| Compound | Space group | System | Functional | Remark | Result |
|---|---|---|---|---|---|
| calcium fluoride | Fm-3m, No. 225 | Zn–vacancy pair moving on the Ca sublattice, path: the lowest for long-range travel, charge -2 | r²SCAN | a rival form or path lies close; not checked against measurements | Em(ΔV/V0 = -1.5%, hydrostatic strain) 1.873 eV; Em(ΔV/V0 = +1.5%, hydrostatic strain) 1.662 eV; diffusion barrier with +2% equibiaxial strain applied in the (001) plane (most favourable orientation) 1.477 eV; Em under [110] uniaxial stress at -1% strain (most favourable orientation) 1.727 eV; Em under [110] uniaxial stress at +1% strain (most favourable orientation) 1.715 eV |
| cubic Y2O3 | Ia-3 | Fe migration by the interstitial mechanism, path: the lowest for long-range travel, charge 0 | r²SCAN | a rival form or path lies close; the supercell may bias an open shell's anisotropy; not checked against measurements | Em(ΔV/V0 = -1.5%, hydrostatic strain) 0.940 eV; Em(ΔV/V0 = +1.5%, hydrostatic strain) 0.877 eV; diffusion barrier with -2% equibiaxial strain applied in the (001) plane (most favourable orientation) 0.849 eV; diffusion barrier with +2% equibiaxial strain applied in the (001) plane (most favourable orientation) 0.777 eV; Em under [110] uniaxial stress at -1% strain (most favourable orientation) 0.871 eV; Em under [110] uniaxial stress at +1% strain (most favourable orientation) 0.863 eV |